{"compound": "2H-MoSe2", "space_group": "P63/mmc, no. 194", "system": "Ar interstitial", "method": "HSE06", "Ar–Se nearest-neighbour bond length for charge 0 [angstrom]": 2.76}